transition-state theory on HSE06-D3(BJ)//r²SCAN+rVV10 predicts that the reaction O-H* + MoO2Cl2 → O-MoO2Cl* + HCl at a full inhibitor layer of HCOOH (bound by HCOOH + OH* → CHO2* + H2O; 4.5 per nm²), less one molecule per cell, on amorphous Al₂O₃ with 7.2 OH/nm² (1.11 nm² supercell, gas pressure 10 Pa) (remark: not checked against measurements; an unconfirmed saddle; one patch of a glass that a learned potential made; the slab has a lower form; with estimated vibrations) has an Arrhenius activation energy referenced to the adsorbed state at 400 °C of 1.20 eV, a common logarithm of the forward reaction rate coefficient (per second, from the adsorbed state) at 400 °C of 4.3, a lg(k_rev/s⁻¹), T = 400 °C of 9.4 and a log10 of the reactive sticking coefficient at 400 °C of -7.0.
r²SCAN + Boltzmann transport with a constant mean free path gives ScIrGe (Pnma) (r2SCAN structure, axes b < a < c) (remark: not checked against measurements) a three-axis average of the transverse orbital MR at a field-mean free path product of 100 T nm of 1.1 %, a three-axis average of the transverse orbital MR at a field-mean free path product of 1000 T nm of 42 %, an ordinary (orbital) longitudinal magnetoresistance averaged over three axes at a field–mean-free-path product of 100 T nm of 0.40 % and an ordinary (orbital) longitudinal magnetoresistance averaged over three axes at a field–mean-free-path product of 1000 T nm of 9.0 %.
PBEsol on rescaled RPBE geometries gives Nᵢ diffusion in Co (Fm3̄m) (FM) (remark: the same calculation in RPBE missed its lab check on diffusivities) a migration energy for three-dimensional diffusion excluding zero-point energy of 1.69 eV and an energy barrier to diffusion in 3D with zero-point vibrational energy from RPBE of 1.68 eV.
one-shot HSE06 on r²SCAN+rVV10 orbitals and geometries gives a free-standing (011)-oriented film of polar orthorhombic HfO₂ (Pmn21, 5 cation layers thick) (indexed with a = 3.4 Å, b = 5.1 Å, c = 3.8 Å, 1 × (adsorbed F⁻ on the P+ face, F_O on the P− face) per 43 Å² cell) (remark: not checked against measurements) a polymorph energy of the bulk from which the slab was cut, measured from the monoclinic (P21/c) bulk of 136.2 meV per cation.
r²SCAN ΔSCF on r²SCAN+rVV10 geometries gives a surface Co atom (bonded to 6 Si, and to O and Mo of the adsorbate; 0.5 Å below the adsorbate-free surface's top heavy atom; one of 2 alike) beside intact adsorbed MoO2Cl2 on CoSi₂(111) without adsorbates, its outer trilayer consisting of one Co plane between two Si planes (0.91 nm⁻² coverage) (remark: its lab check passed, but had no case like this; partly dissociated, with a bond stretched by over 18%) a Co 2p3/2 chemical shift referenced to the substrate's own Co 2p3/2 line of -0.06 eV, an initial-state term of ΔEB(Co 2p3/2) relative to the substrate line of 0.17 eV and a final-state relaxation term in BE(Co 2p3/2) − BE(substrate Co 2p3/2) of -0.23 eV.
PBEsol + Boltzmann transport with a constant relaxation time predicts that Mg2Cu3Si (P63/mmc) (r2SCAN structure) (remark: the same calculation in r2SCAN missed its lab check on Hall coefficients for a constant mean free path; so anisotropic that a polycrystal's value can lie far from the mean) has an ordinary Hall coefficient R0 at 295 K in a weak field parallel to a (negative for electron-like carriers) of 1.49 ×10⁻¹⁰ m³/C, an ordinary Hall coefficient R0 in the low-field limit (T = 295 K, H ∥ c, negative for electrons) of 0.557 ×10⁻¹⁰ m³/C and an ordinary RH at 295 K (low-field limit, directional average, negative if electron-like) of 1.18 ×10⁻¹⁰ m³/C.
RPBE-D3//r²SCAN+rVV10 gives NEt3 adsorbed on bare α-MoO3(010) (adsorbed as the whole molecule, 0.77 per square nanometre) (remark: the gap nearly closes, so it's sensitive to the cell and method) an E_ads (negative for stable adsorption) of -0.70 eV.
harmonic transition-state theory on rev-vdW-DF2 predicts that the reaction Al(CH3)Cl* → Al(CH3)* + Cl* on Al/Co-terminated CoAl(110) (remark: this method missed its lab check on barriers) has a log10 of the rate constant of the forward reaction in s⁻¹ at 200 °C of 11.2, a log10 of the rate constant of the forward reaction in s⁻¹ at 300 °C of 11.4, a log10 of the rate constant of the forward reaction in s⁻¹ at 400 °C of 11.5 and a 300 °C reverse rate constant per site at unit coverages, log10(k/s⁻¹) of 9.0.
scalar-relativistic r²SCAN predicts that an isolated pair of neutral N and Pd atoms (lowest electronic state found, the interaction energy over the bare nuclei's repulsion) (remark: not checked against measurements) has a V(r)/[Z₁Z₂e²/(4πε₀r)] at a separation of 1.6 Å of -0.000733.
RPBE//r²SCAN+rVV10 predicts that the reaction Br(g) → Br(surface) on initially unpassivated aluminum (110) surface with bromine adsorbed to an areal density of 17.8 atoms/nm² (periodic surface cell, 0.90 nm² in area) (remark: r2SCAN+rVV10 missed its lab check; a rebuilt layer, which a real surface needn't reach) has a cumulative average reaction energy up to this coverage, starting from zero of -2.33 eV.
ωB97M-V/SMD//B3LYP-D4 with no outer waters predicts that aqueous [FeCl4]²⁻ (tetrahedral, quintet) has a lowest Wiberg index of any iron–chlorine bond of 0.31 and a max. WBI(Fe–Cl) of 0.32.
PBEsol on r²SCAN+rVV10 geometries gives a freestanding ZrO₂ membrane with (001) faces and 2 cation layers, derived from the centrosymmetric Pbcn polymorph (indexing cell: 5.0 × 5.6 × 5.2 Å, adsorbates: none) (remark: not checked against measurements; the Pbcn crystal isn't quite a minimum; the film left that phase as it relaxed, and what it became depends on the search) a surface excess energy per unit area relative to the parent crystal, averaged over both sides of 1.168 J/m2, an energy difference E − Em (m: bulk monoclinic P21/c phase) of 1188.6 meV per cation and an absolute vacuum-level difference between the two surfaces of 0.00 eV.
DD-RSH-CAM gives Se-site Sn in 2H-WSe₂ (P6₃/mmc) a trap level Et − Ev (1-/0) of 0.67 eV, a trap depth Ec − Et (1-/0) of 0.84 eV, a trap level Et − Ev (2-/1-) of 1.09 eV and a trap depth Ec − Et (2-/1-) of 0.42 eV.
r2SCAN gives the Frank partial of vacancy type in SiC (F-43m) (Burgers vector 1/3⟨111⟩, line along ⟨110⟩, fault plane (111), lowest core structure found, dipole array with cores 13 Å apart) (remark: the same calculation in HSE06 missed its lab check; the cell has little or no gap, so it may not be converged; bands overlap or are partly filled) an energy of the highest occupied state above the bulk valence band maximum, taken over both cores, for a bulk band gap of 1.72 eV of 1.76 eV and a LUMO energy above the bulk valence-band edge, both cores considered, with a bulk bandgap of 1.72 eV of 1.76 eV.
r²SCAN+rVV10 predicts that Hf/1T-PtS₂ monolayer with one upper-face S monovacancy (one Hf atom, no substrate) (remark: not checked against measurements; a trap on the path costs more to leave; from below, a trap on the path costs more to leave; assumes that the spin changes freely) has an activation energy for passing through the sheet from above, starting from the landing site of 2.88 eV and a ΔE‡ for upward passage through the sheet, relative to the landing site on the lower face of 0.21 eV.
transition-state theory on RPBE with r²SCAN+rVV10's prefactor gives a single Ru adatom on Ag(110) (remark: the same calculation in r2SCAN+rVV10 missed its lab check on barriers; the adatom is metastable, as it's lower once it enters or rearranges the surface) a single-path hopping rate in the most favourable direction at 25 °C of 610000 s⁻¹, a single-path hopping rate in the most favourable direction at 100 °C of 1.3e+07 s⁻¹, a single-path hopping rate in the most favourable direction at 250 °C of 4.2e+08 s⁻¹ and a single-path hopping rate in the most favourable direction at 400 °C of 2.9e+09 s⁻¹.
ωB97M-V/SMD//B3LYP-D4 predicts that the intermediate in the aqueous cleavage of the Si-O bond of Si(CH3)2(OH)-OSi(OH)3 (a cluster model of a low-k organosilicate) by HF (3 further explicit waters, etchant at 1 mol/L, associative path; at this point: adduct) has a Si–O(leaving group) Wiberg bond index of 0.48, a partial charge on the central Si from IAO population analysis of 1.73 e, a charge of the departing O atom in the intrinsic atomic orbital basis of -1.04 e and a Wiberg bond index of the newly formed Si–F bond of 0.43.
ωB97M-V/SMD//B3LYP-D4 gives the cleavage of the Si–Si bond in the Si cluster model Si(SiH₃)(OH)F-SiH₃ by aqueous HF₂⁻ (associative alternative to the lowest reaction path identified, at 1 M etchant with 3 more explicit waters) (remark: this method missed its lab check) a Gibbs free energy barrier at 25 °C (largest rise from the reactants or any preceding minimum) of 53.8 kJ/mol.
PBEsol predicts that wurtzite Ga0.75Sc0.25N with Lu on 2.08% of the cation sites (stress-free, one quasi-random Ga35Sc12LuN48 cell, single domain) (remark: not checked against measurements) has an elastic stiffness constant C11 of 281 GPa, an elastic stiffness constant C12 of 134 GPa, an elastic stiffness constant C13 of 116 GPa, an elastic stiffness constant C33 of 247 GPa and an elastic stiffness constant C44 of 74 GPa.
HSE06 gives N_O in amorphous Ga-Zn oxide (Ga:Zn = 5:1) (at an O site with original Ga–O bond lengths of 1.79, 1.88 and 1.91 Å) (remark: a learned potential made the glass; not checked against measurements, and a related check on crystals missed; the RPA puts such levels lower in energy; one site in one model) a trap depth Ec − Et (1-/1+) of 1.85 eV.
HISS gives O interstitial near the amorphous SiO₂/amorphous InGaZnO₄ interface (1.7 Å into the amorphous InGaZnO4 from interface 2, bonded to 1 O at charge +2, bonded to 1 Ga + 1 In + 1 Zn at charge -2) (remark: one site in one model; a metastable level in HSE06; the glass itself may hold the carrier; not converged with the cell's size; the same calculation in HSE06 missed its lab check) a (0/-1) charge transition level above the a-InGaZnO₄ VBM of 3.39 eV.
HISS predicts that an O vacancy plus added NH near the interface between amorphous Al₂O₃ and the amorphous In₃GaZn₂O₈ beneath it (z = 0.4 Å into amorphous In₃GaZn₂O₈, with z = 0 at interface 1) (remark: one site in one model; a metastable level in HSE06; the glass itself may hold the carrier; the same calculation in HSE06 missed its lab check) has a (+2/+1) charge transition level above the a-In₃GaZn₂O₈ VBM of 2.46 eV.
r²SCAN+rVV10//rev-vdW-DF2 gives Ru(tmm)(CO)3 adsorbed on Ru(0001) precovered with 3.1 tmm per nm² (1.59 nm² cell, tmm: trimethylenemethane) (remark: the same calculation in rev-vdW-DF2 missed its lab check on clean surfaces; an adsorbed state may be short-lived; it binds differently on the clean surface) a coverage-induced change in adsorption energy from the clean surface (positive if weaker) of 3.42 eV.
RPBE-D3//r²SCAN+rVV10 predicts that ethylenediamine adsorbed on α-cristobalite SiO2(101) with 4.9 single silanols per nm² (coverage 0.61 per nm², intact) (remark: the same calculation in r2SCAN+rVV10 missed its lab check) has an E_ads (negative for stable adsorption) of -1.06 eV.
PBEsol predicts that hexagonal PbPt (remark: not checked against measurements) has a spin-summed Fermi surface area of 30.6 Å⁻², an average carrier speed at the Fermi level of 9.27 ×10⁵ m/s and a DOS at EF of 0.513 states/(eV atom).
rev-vdW-DF2 predicts that the reaction W(cyclo[CCHCHCHCHCH])* → W* + cyclo[CCHCHCHCHCH]* on Si-terminated tetragonal WSi2(112) (remark: this method missed its lab check; only an estimate, as no saddle converged) has an Ea from the adsorbed reactant of 1.97 eV.
r2SCAN gives Zn-site Ta in zinc oxide (ZnO) (net charge +3 e) an average net Bader charge of 4 oxygen atoms at a distance of 1.9 Å from the defect centre of -1.23 e, a Bader charge of one O atom 2.2 Å from the defect center of -1.31 e, a Bader charge of one Zn atom 3.1 Å from the defect center of 1.28 e, an average net Bader charge of 2 zinc atoms at a distance of 3.2 Å from the defect centre of 1.28 e, an average net Bader charge of 6 zinc atoms at a distance of 3.4 Å from the defect centre of 1.28 e and a Bader charge of one Zn atom 3.5 Å from the defect center of 1.29 e.
HISS predicts that a pair made of a Ga vacancy defect and Ga-site Sn in gallium nitride (GaN) (total magnetization (μB): 2 for q = 0, 1 for q = -1) (remark: such barriers missed their lab check, and real ones can be far lower) has a Marcus barrier for electron capture in charge state 0 of 0.64 eV and an Eb (Marcus), hole capture, q = -1 of 0.54 eV.
LAK + Boltzmann transport with a constant mean free path predicts that tantalum ruthenium telluride (TaRuTe₄) (Pmn2₁) (r²SCAN geometry, a < b < c setting) (remark: the same calculation in r2SCAN missed its lab check; without dispersion, so weakly bound layers or chains may lie too far apart; a component's sign depends on the scattering that is assumed; so anisotropic that a polycrystal's value can lie far from the mean) has an ordinary Hall coefficient R0 at 295 K in a weak field parallel to a (negative for electron-like carriers) of 44.7 ×10⁻¹⁰ m³/C, a weak-field ordinary Hall coefficient at 295 K with the magnetic field along the b axis of 3.13 ×10⁻¹⁰ m³/C, an ordinary Hall coefficient R0 in the low-field limit (T = 295 K, H ∥ c, negative for electrons) of -0.248 ×10⁻¹⁰ m³/C and an ordinary RH at 295 K (low-field limit, directional average, negative if electron-like) of 15.9 ×10⁻¹⁰ m³/C.
HSE06 predicts that V migration by the interstitial mechanism in diamond-cubic Ge (Fd-3m) (path: the lowest for long-range travel, charge +2) (remark: the same calculation in r2SCAN missed its lab check) has a minimum eigenvalue of ΔPij = Pij(saddle) − ⟨Pij(ground state)⟩, averaged over orientations, P being the elastic dipole tensor (positive for expansion) of 3.5 eV, a middle principal value of the elastic dipole difference between the transition state and the orientational average of the ground state, positive for expansion of 3.5 eV and a largest eigenvalue of ΔPij = Pij(saddle) − ⟨Pij(ground state)⟩ averaged over orientations (positive for lattice expansion) of 4.7 eV.
r2SCAN predicts that wurtzite Al0.75Sc0.25N with Hf on 12.5% of the cation sites and compensating vacancies on 4.17% of the cation sites (stress-free, one quasi-random Al28Sc12Hf6N48 cell) has a vL along c at constant D of 7.50 km/s.
r2SCAN gives Ru in an interstitial position in cubic BAs a Bader charge of the Ru atom in charge state +1 of -0.05 e, a Bader charge of the Ru atom in charge state 0 of -0.06 e and a Bader charge of the Ru atom in charge state -1 of -0.19 e.